Computed values

1T-HfS2 (P-3m1), interstitial Fe | DD-RSH-CAM (remark: this charge state isn't settled) | distance between Fe and its nearest neighbor S in the +3 charge state 2.47 Å | distance between Fe and its nearest neighbor S in the +2 charge state 2.54 Å | distance between Fe and its nearest neighbor S in the +1 charge state 2.52 Å